First-principles data

1. monoclinic HfSnO₄ (hafnium tin oxide) (space group Cm): PET-OMat-S (machine-learned potential) mean atomic volume 15 Å³ per atom
2. hexagonal SnHgSe₂ (tin mercury selenide) (space group P6̄m2): rev-vdW-DF2 mean atomic volume 36 Å³ per atom
3. monoclinic Li₂TaNbO₆ (lithium tantalum niobium oxide) (space group C2), +1% strain applied along the [001] axis: DFT-PBEsol mean atomic volume 12 Å³ per atom
4. monoclinic Zr₂WHfSi₄ (zirconium tungsten hafnium silicide) (space group Pm): DFT (LDA) mean atomic volume 16 Å³ per atom